formula & symmetry & method & lattice constant b [Å] & lattice constant c [Å] & density [g/cm³] & mean distance to the nearest neighbour [Å] & shortest distance from F to its first shell of neighbours [Å] & longest distance from F to its first shell of neighbours [Å] \\
\hline
PtNO₂F₆ & Cmmm & r2SCAN+D3(BJ) & 6.884 & 5.547 & 4.635 & 1.660 & 1.884 & 1.902 \\